SrGe2 in R-3m by optPBE-vdW (remark: doubtful: it includes the strain energy of another functional's geometry) → E_form -0.5 eV/atom
HfVO4 in C2/m, P(O) defect (site 1 of 4), site fraction 1/24 by r2SCAN+D3(BJ) → net spin magnetic moment per cell 5 μ_B, maximum site-projected spin moment 0.803 μ_B
Zr2Ti6Si7Ge in Cm, neutral V(Si) defect (site 3 of 5), 32 atoms per supercell by HSE06 → electronic DOS in a window of about ±0.4 eV centered on the Fermi energy 0.391 states/eV per atom
CuAl2Se4 in P-42m, P(Se) defect, site fraction 1/16 by GGA-PBEsol → electronic DOS in a window of about ±0.4 eV centered on the Fermi energy 0.418 states/eV per atom